Simulation summary

H interstitial in an amorphous In-Sn mixed oxide (In:Sn = 5:1 by moles of metal) by HSE06 (relaxed in HSE06) + transition-state theory with r2SCAN prefactors (remark: a learned potential made the glass; the activation energy is too high, to judge by measurements on In-Ga-Zn oxides) => σEa of the defect diffusion coefficient over samples, charge +1, 100 to 400 °C 0.11 eV